{"formula": "CoNi5Al2", "sg": "I4/mmm", "xc": "PET-OMat-S (machine-learned potential)", "V/N [A^3/atom]": 11.3}
{"formula": "Cr2Ir2Co2GaSi", "sg": "P-4m2", "xc": "DFT-LDA", "D(E) averaged from about 0.2 eV below to about 0.2 eV above EF [states/eV per atom]": 0.653, "spin polarization around the Fermi energy [%]": 79.99, "Hill shear modulus [GPa]": 69.61, "Hill Young's modulus EH [GPa]": 192.0, "single-crystal elastic constant C11 [GPa]": 406.8, "single-crystal elastic constant C12 [GPa]": 139.4}
{"formula": "Co3Ir2Si5", "sg": "C2/m", "case": "+1.6% uniaxial strain along [100]", "xc": "r²SCAN", "V/N [A^3/atom]": 12.0}
{"formula": "CaSeF6", "sg": "C2/m", "xc": "MS1", "theoretical minimum direct band gap [eV]": 4.879}
{"formula": "C18H10Cl2O2S2", "sg": "P-1", "xc": "r2SCAN+D4", "remark": "doubtful", "average electron effective mass [mₑ]": 5.63}
{"formula": "Yb2O2S (ytterbium oxysulfide)", "sg": "P-3m1", "case": "at 6 gigapascals", "xc": "r²SCAN", "remark": "4f levels left out", "mh* (harmonic average over directions) [mₑ]": 0.895}
{"formula": "HfPdNiAl", "sg": "F-43m", "xc": "MACE-MPA-0 (machine-learned potential)", "formation energy [eV atom⁻¹]": -0.69}
{"formula": "Ag3Zn2F7", "sg": "I4/mmm", "xc": "revTPSS", "mh* (harmonic average over directions) [mₑ]": 4.071}